DFT results

1. a-InZnO (In:Zn = 1:5), Zn atom (bonded to 4 O; 3.62 Å from the defect) at an O vacancy holding two H (charge +2; as one H on metal and a hydroxyl; the missing O was bonded to 3 In; nearest metals In at 2.1 Å, In at 2.2 Å, In at 2.9 Å, Zn at 3.5 Å and In at 3.6 Å): r2SCAN (remark: such values missed their lab check; a learned potential made the glass) nuclear quadrupole coupling constant C_Q of ⁶⁷Zn 23.0 MHz, quadrupolar asymmetry parameter ηQ 0.57
2. gaseous CrS3, name: chromium trisulfide: ωB97X-D3(BJ) harmonic wave number ν̃ of vibration 1 of 6 in order of increasing energy 74 1/cm, harmonic wave number ν̃ of vibration 2 of 6 in order of increasing energy 110 1/cm, harmonic wave number ν̃ of vibration 3 of 6 in order of increasing energy 110 1/cm, harmonic wave number ν̃ of vibration 4 of 6 in order of increasing energy 434 1/cm, harmonic wave number ν̃ of vibration 5 of 6 in order of increasing energy 504 1/cm, harmonic wave number ν̃ of vibration 6 of 6 in order of increasing energy 505 1/cm
3. H-covered GaN(0001), reaction Ga(CH3)3(g) + H* → Ga(CH3)2* + CH4(g) (exchange with a surface group; the molecule's C atom bonds to the surface group's H atom, and the rest of the molecule stays on the surface) at a surface Ga atom, H on three top atoms in four, 1.05 nm² cell: transition-state theory on r²SCAN+rVV10 (remark: not checked against measurements; other bonds change too) common logarithm of the barrier-crossing frequency per free site, in s⁻¹, from the gas at 1 Torr and 700 °C -5.3, common logarithm of the barrier-crossing frequency per free site, in s⁻¹, from the gas at 1 Torr and 900 °C -4.4, common logarithm of the barrier-crossing frequency per free site, in s⁻¹, from the gas at 1 Torr and 1100 °C -3.6
4. zincblende Si0.5Ge0.5, calcium interstitial defect, alloy with ordered site occupancies, in the most stable geometry found along its diffusion pathway: HSE06 (remark: not checked against measurements) elastic dipole P at charge +2, Fermi level at the valence band maximum, with Pij = P δij (positive for expansion of the host) 14.2 eV
5. single In atom on freestanding monolayer 1H-MoSe2 with a V_Mo defect: RPBE on r²SCAN+rVV10 geometries (remark: the same calculation in r2SCAN+rVV10 missed its lab check) E_ads at the most favorable site, referenced to the isolated atom, positive for binding 3.15 eV, ΔE_min (ref. adatom on pristine sheet) -2.67 eV
6. uncharged aqueous species [Ca(C6H4O2)(H2O)6], capped octahedral, singlet, ligand bound by 1 phenolic O; ligand, in any protonation state: catecholate: ωB97M-V/SMD//B3LYP-D4 with 12 explicit outer waters sum of IAO charges on the outer-shell water molecules -0.02 e
7. bare AlN(10-10), surface N atom (bonded to 3 Al, and to Si of the adsorbate; 0.1 Å above the adsorbate-free surface's top heavy atom) beside reacted SiH2Cl2 (split into ClH2Si (on Al and N) and Cl (on Al)), coverage 1.08 per nm²: HSE06 ΔSCF on r²SCAN+rVV10 geometries (remark: its lab check passed, but had no case like this; other products may be lower) N 1s binding energy (referenced to the vacuum level of the adsorbate-free surface, calibrated to one measured line) 402.38 eV, N 1s chemical shift referenced to the substrate's own N 1s line 1.26 eV
8. hydroxylated monoclinic ZrO2(-111), with 4.5 bridging OH per nm², S atom (in CH3O3S; bonded to 3 O and C) of reacted MeSO3H (split into CH3O3S (on Zr) and H (on O)), coverage 0.75 per nm²: HSE06 ΔSCF on r²SCAN+rVV10 geometries (remark: not checked against measurements; other products may be lower) S 2p3/2 core-electron binding energy shift (ΔCEBE) from S attached to 3 O and one C in gaseous MsOH -1.28 eV